Simulation summary

With AM05, we obtain for the point defect La_Sr in monoclinic SrTiVO5 [C2/c, No. 15] (1 out of 4) a density of states N(E) averaged over approximately E_F ± 0.4 eV of 0.399 states/eV per atom, a spin polarisation of the electronic states near the Fermi level of 67.25 %, a net spin magnetisation per cell of 4.99 μB and a maximum spin magnetic moment on a single atom of 0.876 μB. Calculations on monoclinic Au2Ag3In2 [C2/m, No. 12] with PET-MAD-S 1.6 (machine-learned potential) yield a shear modulus (VRH average) of 12.81 GPa, an E_Hill of 36.42 GPa, a VRH Poisson's ratio of 0.422, a longitudinal wave speed c_L in a polycrystal of 2.819 km s⁻¹, a S-wave velocity of the polycrystalline material of 1.036 km s⁻¹ and a Debye temperature from elastic wave velocities of 131.6 K. Calculations on PtAu3B4 [C222] with r2SCAN yield a density of states N(E) averaged over approximately E_F ± 0.4 eV of 0.257 states/eV per atom. Calculations on hexagonal ZrPdSi [P-62m, No. 189] with PBEsol (remark: without LO-TO splitting) yield a highest-frequency Γ mode without LO–TO splitting of 363 cm^-1. With r2SCAN, we obtain for the point defect Ca_Na in trigonal NaGaSi [P-3m1, No. 164] (1 out of 18) a length of lattice vector a of 4.091 Å, a length of lattice vector c of 9.370 Å, an avg. dopant–NN distance (12 neighbors) of 3.296 Å and a volumetric strain based on volume per atom of -0.152 %. With PBEsol, we obtain for orthorhombic Ti2CoIr3 [Pmn21, No. 31] a formation enthalpy of -0.6 eV atom⁻¹. With HSE12s, we obtain for the (110) surface of tetragonal Y4Au3Zn [P4/mmm, No. 123] (5.0-Å-thick slab) a calculated band-gap energy of 0.0 eV. With PBEsol, we obtain for the point defect As_Ga× (next to 4 As) in orthorhombic InGa5P3As3 [Pmm2, No. 25] (24-site supercell, all Δμ = 0 relative to the elemental phases) an energy of formation of 2.0 eV. With HSE06, we obtain for the (001) surface of tetragonal germanium telluride (GeTe) [P4/m, No. 83] (9.9-Å-thick slab) a calculated direct band gap of 1.259 eV. With r2SCAN, we obtain for the point defect V_W× (next to 2 Mo and 6 W) in tetragonal W8Mo [I4/mmm, No. 139] (27-atom supercell) an avg. 1NN radial relaxation around the defect (+ outward, − inward) of -0.004 Å and a largest displacement magnitude among host-lattice atoms of 0.018 Å. Calculations on the (100) surface of tetragonal ThZn4 [I4/mmm, No. 139] (4.2-Å-thick slab) with PBEsol yield a workfunction of 4.2 eV. Calculations on hexagonal MgAg6Bi [P-6m2, No. 187] with r2SCAN yield a length of lattice vector a of 6.084 Å and a length of lattice vector c of 4.790 Å. With MACE-MPA-0 (machine-learned potential), we obtain for rhombohedral Zn2TaNb3N8 [R-3m, No. 166] (remark: doubtful: the cell and its end members may not have kept one structure) a mixing energy relative to ZnTa2N4 and ZnNb2N4 in the Fd-3m structure of 0.037 meV/atom. Calculations on the point defect V_Ir× (site 1 of 2) in tetragonal CrIr2Rh [I-4m2, No. 119] (32-atom supercell) with SCAN+rVV10 yield a density of states N(E) averaged over approximately E_F ± 0.4 eV of 0.931 states/eV per atom, a spin polarisation of the electronic states near the Fermi level of 15.29 % and a maximum spin magnetic moment on a single atom of 2.679 μB. Calculations on tetragonal BaBiS2F [P4/nmm, No. 129] with HISS+SOC yield a calculated direct band gap of 0.944 eV and a directional harmonic mean hole mass ⟨1/m_h*⟩⁻¹ of 0.286 mₑ. Calculations on Si substituting for Se (site 2 of 4) in 4Hc-TaSe2 [P63mc] (12.5% Si) with MS2 yield a density of states N(E) averaged over approximately E_F ± 0.4 eV of 0.599 states/eV per atom. With r2SCAN, we obtain for the point defect H_i× in hexagonal Ca2La3Sn3 [P63/mcm, No. 193] (32-atom supercell) a density of states N(E) averaged over approximately E_F ± 0.4 eV of 0.391 states/eV per atom. With PBEsol, we obtain for trigonal HfTa2NbN4 [P3m1, No. 156] a second-order elastic constant C33 of 653.3 GPa, a second-order elastic constant C44 of 185.8 GPa, a VRH Poisson's ratio of 0.244, a longitudinal wave speed c_L in a polycrystal of 6.728 km s⁻¹, a S-wave velocity of the polycrystalline material of 3.914 km s⁻¹ and a Debye temperature from elastic wave velocities of 587.6 K. With HSE06, we obtain for Ge substituting for Ga in Nb2GaC MAX phase [P63/mmc] (1 in 8) a density of states N(E) averaged over approximately E_F ± 0.4 eV of 0.319 states/eV per atom. With PBEsol, we obtain for the point defect Bi_Te (site 1 of 2) in orthorhombic BaIn2Te4 [Cccm, No. 66] (1 out of 16) a calculated energy gap between occupied and unoccupied states of 0.126 eV. Calculations on Mg2ZnCdS3Se [P4/mmm] with PBEsol yield a formation enthalpy of -0.9 eV atom⁻¹. Calculations on monoclinic Mo2VSe5Te [Cm, No. 8] with BEEF-vdW yield a magnetization M of 0.1 μB/atom. Calculations on the (10-10) surface of hexagonal WRh3 [P63/mmc, No. 194] (9.4-Å-thick slab) with r2SCAN+SOC yield a workfunction of 4.8 eV. Calculations on the point defect Sb_S (site 1 of 2) in a sheet of ZrS2Br2 (8.33% Sb-doped) with HISS (remark: doubtful) yield a VBM depth below vacuum of 6.3 eV. Calculations on Sr2TaNbO7 [Amm2] with r2SCAN (remark: doubtful: the cell and its end members may not have kept one structure) yield a mixing energy relative to Sr2Ta2O7 and Sr2Nb2O7 in the Cmcm structure of 0.182 meV/atom. Calculations on the point defect S_P (site 2 of 2) in rhombohedral Al7P4As3 [R3, No. 146] (1 out of 12) with PBEsol yield a calculated maximum bandgap in the neighbourhood of the Fermi energy of 1.389 eV and a calculated energy gap between occupied and unoccupied states of 0.000 eV. Calculations on tetragonal Ir2Pt [I4/mmm, No. 139] with r2SCAN+SOC yield a V/N of 15 Å³/atom. Calculations on a neutral Se vacancy in Na3NbSe4 [I-43m] (32-atom cell, from the pure elements) with HSE06 (remark: doubtful: it includes the strain energy of another functional's geometry) yield an energy of formation of 3.5 eV. Calculations on the (110) surface of tetragonal Co2ZnGe [P4/mmm, No. 123] (8.0-Å-thick slab) with r2SCAN yield a workfunction of 4.8 eV. With AM05, we obtain for the point defect Sr_i× in trigonal SrMgIrO6 [P312, No. 149] (27-atom supercell) a density of states N(E) averaged over approximately E_F ± 0.4 eV of 0.637 states/eV per atom. With r2SCAN+SOC, we obtain for the point defect Sc_Zr in rhombohedral Hf2ZrNbN4 [R-3m, No. 166] (1 out of 4) (remark: doubtful) a density of states N(E) averaged over approximately E_F ± 0.4 eV of 0.341 states/eV per atom. With PBEsol, we obtain for the point defect Sn_Ga (next to 3 As and 1 P) in tetragonal Ga8PAs7 [I-42m, No. 121] (1 out of 16) (remark: doubtful) a ΔE_sub of 1.3 eV.